Simulation summary

Ca2 O4 Zr1(111) in Pbam
functional: DFT (r2SCAN)
ionization potential: 5.04 eV

K2NHS2O6 in C2/c, (100) surface
functional: DFT (r2SCAN)
ionization potential: 6.15 eV